DFT (r2SCAN) predicts that CoPt2Al4 in R-3m has an energy of formation of -0.93 eV per atom.

r²SCAN+U gives O6SbSnV in P-31c, trigonal an energy of formation of -1.97 eV per atom.

DFT (r2SCAN) predicts that AsFeSe in Pmn2_1, orthorhombic has an energy of formation of -0.23 eV per atom.

DFT (r2SCAN) predicts that Cu3GaZr4 in Pmm2, orthorhombic has an energy of formation of -0.26 eV per atom.

DFT (r2SCAN) gives Cu2FeNi5 in I4/mmm, tetragonal an energy of formation of -0.03 eV per atom.

r²SCAN+rVV10 gives H2I4NdPr in P-6m2, hexagonal an energy of formation of -1.44 eV per atom.

r²SCAN+U gives Cu2O5S in Pnnm, orthorhombic an energy of formation of -1.14 eV per atom. Measurements on Cu2O5S (C2/m) find a formation enthalpy of -223.8 kcal/mol (single crystal, 298 K).

DFT (r2SCAN) predicts that C2Ga2MnV3 in P3m1, trigonal has an energy of formation of -0.48 eV per atom.